First-principles data

formula & case & functional & remark & result \\
\hline
Ru(0001) slab with an ordered (2×2) overlayer of O adatoms in threefold hcp positions (¼ monolayer) & surface Ru atom (bonded to H and 9 Ru; 1.2 Å below the adsorbate-free surface's top heavy atom) beside reacted HBr (split into Br (on Ru) and H (on Ru)), adsorbate coverage of 0.99 per nm² & RPBE ΔSCF on r2SCAN+rVV10 geometries & other products may be lower & Ru 3d5/2 core-level binding energy (CLBE, Fermi-level reference, aligned to one measured peak) 279.48 eV; XPS chemical shift of Ru 3d5/2 from the substrate component -0.51 eV \\
bare RuAl(110) & surface Ru atom (bonded to 6 Al and 4 Ru, and to 2 F of the adsorbate; 0.1 Å above the adsorbate-free surface's top heavy atom) beside reacted CF3 (split into CF (on Ru) and 2 × F (on Al and Ru)), coverage 1.00 per nm² & PBEsol ΔSCF on r2SCAN+rVV10 geometries & its lab check passed, but had no case like this; its calibration, in a metal, may not carry over; other products may be lower & Ru 3d5/2 core-level binding energy (CLBE, Fermi-level reference, aligned to one measured peak) 278.60 eV \\